Calculated properties

Within ωB97M-V//ωB97X-D3(BJ), the gas-phase dissociative ionization e⁻ + PH2(NMe2) → PH(NMe2)⁺ + H + 2 e⁻ (remark: not checked against measurements) is found to have a thermodynamic energy threshold E_thr at 0 K of 9.78 eV.
the gas-phase ion-pair formation e⁻ + MoMeF4 → MoF4⁻ + CH3⁺ + e⁻ was studied in PBE0-D3(BJ)//ωB97X-D3(BJ) (remark: not checked against measurements), where its thermodynamic energy threshold E_thr at 0 K equals 9.48 eV.
Within PBE0-D3(BJ)//ωB97X-D3(BJ), the gas-phase electron-impact dissociative ionization e + GaBrI → GaI⁺ + Br + 2e (remark: not checked against measurements) is found to have a thermodynamic energy threshold E_thr at 0 K of 10.80 eV.
Within r²SCAN-D4//ωB97X-D3(BJ), the gas-phase electron-impact dissociative ionization RhF(OH) + e⁻ → OH⁺ + RhF + 2e⁻ (remark: not checked against measurements; an electronic state is unsure) is found to have a thermodynamic energy threshold E_thr at 0 K of 16.56 eV.
the gas-phase ion-pair formation e⁻ + MoCpMe → MoCp⁺ + CH3⁻ + e⁻ was studied in CCSD(T)//ωB97X-D3(BJ) (remark: not checked against measurements; some of this molecule's thresholds have a large triples correction), where its thermodynamic energy threshold E_thr at 0 K equals 8.86 eV.
the gas-phase electron-impact dissociative ionization FeI2(CO)4 + e⁻ → CO⁺ + FeI2(CO)3 + 2e⁻ was studied in ωB97M-V//ωB97X-D3(BJ) (remark: not checked against measurements; a ground state's spin is unsure), where its thermodynamic energy threshold E_thr at 0 K equals 15.26 eV.
Within ωB97M-V//ωB97X-D3(BJ), the gas-phase electron-impact dissociative ionization BiS + e⁻ → S⁺ + Bi + 2e⁻ (remark: not checked against measurements) is found to have a thermodynamic energy threshold E_thr at 0 K of 13.68 eV.
the gas-phase ion-pair formation e⁻ + SiMe3(SMe) → SiMe3⁺ + SMe⁻ + e⁻ was studied in PBE0-D3(BJ)//ωB97X-D3(BJ) (remark: not checked against measurements), where its thermodynamic energy threshold E_thr at 0 K equals 8.28 eV.
Within PBE0-D3(BJ)//ωB97X-D3(BJ), the gas-phase dissociative electron attachment e⁻ + GeMe3(OtBu) → GeMe3⁻ + OtBu (remark: not checked against measurements) is found to have a thermodynamic energy threshold E_thr at 0 K of 2.72 eV.
gas-phase F⁺ formation via e⁻ + CH3CF=CH2 → F⁺ + CH3CCH2 + 2e⁻ (parent molecule: 2-fluoropropene) was studied in B2GP-PLYP-D3(BJ)//ωB97X-D3(BJ) (remark: this method's mean absolute error is over its lab check's limit), where its thermodynamic energy threshold E_thr at 0 K equals 22.63 eV.
Within PBE0-D3(BJ)//ωB97X-D3(BJ), dissociative electron capture by gaseous InF(NH2) to give In(NH2) + F⁻ (remark: not checked against measurements) is found to have a thermodynamic energy threshold E_thr at 0 K of -0.11 eV.
Within CCSD(T)//ωB97X-D3(BJ), the gas-phase dissociative electron attachment e⁻ + InMeI → InMe⁻ + I (remark: not checked against measurements) is found to have a thermodynamic energy threshold E_thr at 0 K of 1.40 eV.
the gas-phase ion-pair formation e⁻ + CF2ClI → CF2I⁺ + Cl⁻ + e⁻ was studied in ωB97M-V//ωB97X-D3(BJ) (remark: not checked against measurements), where its thermodynamic energy threshold E_thr at 0 K equals 7.86 eV.
the gas-phase dissociative ionization e⁻ + Ti(C5Me5)(OMe)2 → Ti(C5Me5)(OMe)⁺ + OCH3 + 2 e⁻ was studied in PBE0-D3(BJ)//ωB97X-D3(BJ) (remark: not checked against measurements), where its thermodynamic energy threshold E_thr at 0 K equals 9.76 eV.
Within PBE0-D3(BJ)//ωB97X-D3(BJ), the gas-phase dissociative electron attachment e⁻ + CH3CO → CMe⁻ + O (parent molecule: acetyl radical) (remark: not checked against measurements) is found to have a thermodynamic energy threshold E_thr at 0 K of 7.27 eV.
the gas-phase dissociative electron attachment e⁻ + AlH(SiH3) → Al(SiH3) + H⁻ was studied in PBE0-D3(BJ)//ωB97X-D3(BJ) (remark: not checked against measurements), where its thermodynamic energy threshold E_thr at 0 K equals 1.62 eV.
Within r²SCAN-D4//ωB97X-D3(BJ), the gas-phase dissociative electron attachment e⁻ + HfCp(OMe)2 → Hf(OMe)2⁻ + Cp (remark: not checked against measurements) is found to have a thermodynamic energy threshold E_thr at 0 K of 4.02 eV.
Within PBE0-D3(BJ)//ωB97X-D3(BJ), O atom elimination from SbO(OH)2 upon gas-phase electron capture to leave the Sb(OH)2⁻ anion (remark: not checked against measurements) is found to have a thermodynamic energy threshold E_thr at 0 K of 2.23 eV.
Within CCSD(T)//ωB97X-D3(BJ), the gas-phase dissociative electron attachment e⁻ + Ta(NtBu)H2 → Ta(NtBu)H⁻ + H (remark: not checked against measurements; spin-contaminated) is found to have a thermodynamic energy threshold E_thr at 0 K of 2.13 eV.
the gas-phase dissociative electron attachment e⁻ + LaCl2(NHMe) → LaCl2 + NHMe⁻ was studied in r²SCAN-D4//ωB97X-D3(BJ) (remark: not checked against measurements), where its thermodynamic energy threshold E_thr at 0 K equals 3.44 eV.
Within PBE0-D3(BJ)//ωB97X-D3(BJ), the gas-phase dissociative ionization e⁻ + ZnH(OEt) → Zn(OEt) + H⁺ + 2 e⁻ (remark: not checked against measurements) is found to have a thermodynamic energy threshold E_thr at 0 K of 16.94 eV.
Within ωB97M-V//ωB97X-D3(BJ), the gas-phase ion-pair formation e⁻ + MePO3H2 → CH3PO2OH⁺ (rearranged) + H⁻ + e⁻ (parent molecule: methylphosphonic acid) (remark: not checked against measurements) is found to have a thermodynamic energy threshold E_thr at 0 K of 11.81 eV.
Within B2GP-PLYP-D3(BJ)//ωB97X-D3(BJ), the gas-phase negative-ion formation process NbH + e⁻ → H + Nb⁻ (remark: not checked against measurements; an atom's spin-orbit lowering may be too small) is found to have a thermodynamic energy threshold E_thr at 0 K of 1.98 eV.
Within PBE0-D3(BJ)//ωB97X-D3(BJ), the gas-phase ion-pair formation e⁻ + CH2NHMe → CH2=NH⁺ + CH3⁻ + e⁻ (parent molecule: methylaminomethyl radical) (remark: not checked against measurements) is found to have a thermodynamic energy threshold E_thr at 0 K of 10.82 eV.
the gas-phase dissociative ionization e⁻ + Se(vinyl)Cl → Se(vinyl) + Cl⁺ + 2 e⁻ was studied in ωB97M-V//ωB97X-D3(BJ) (remark: not checked against measurements), where its thermodynamic energy threshold E_thr at 0 K equals 15.51 eV.
the gas-phase dissociative ionization e⁻ + GaMe2(O2CH) → GaMe2⁺ + O2CH + 2 e⁻ was studied in r²SCAN-D4//ωB97X-D3(BJ) (remark: not checked against measurements), where its thermodynamic energy threshold E_thr at 0 K equals 10.78 eV.
the gas-phase ion-pair formation e⁻ + B2(OH)4 → B(OH)2⁺ + B(OH)2⁻ + e⁻ (parent molecule: tetrahydroxydiboron) was studied in r²SCAN-D4//ωB97X-D3(BJ) (remark: not checked against measurements), where its thermodynamic energy threshold E_thr at 0 K equals 10.66 eV.
Within PBE0-D3(BJ)//ωB97X-D3(BJ), dissociative electron capture by gaseous VI2 to give VI + I⁻ (remark: not checked against measurements) is found to have a thermodynamic energy threshold E_thr at 0 K of 0.31 eV.
the gas-phase ion-pair formation e⁻ + disilazane → NSi2H6⁺ (rearranged) + H⁻ + e⁻ was studied in CCSD(T)//ωB97X-D3(BJ) (remark: not checked against measurements), where its thermodynamic energy threshold E_thr at 0 K equals 9.74 eV.
the gas-phase dissociative electron attachment e⁻ + Si(OMe)3(OPh) → Si(OMe)3⁻ + OPh was studied in PBE0-D3(BJ)//ωB97X-D3(BJ) (remark: not checked against measurements), where its thermodynamic energy threshold E_thr at 0 K equals 3.04 eV.
Within PBE0-D3(BJ)//ωB97X-D3(BJ), the gas-phase ion-pair formation e⁻ + ZrCpMe3 → ZrMe3⁺ + Cp⁻ + e⁻ (remark: not checked against measurements) is found to have a thermodynamic energy threshold E_thr at 0 K of 8.87 eV.
Within B2GP-PLYP-D3(BJ)//ωB97X-D3(BJ), the gas-phase dissociative electron attachment e⁻ + InH3(CO) → InH3⁻ + CO (remark: not checked against measurements) is found to have a thermodynamic energy threshold E_thr at 0 K of -0.22 eV.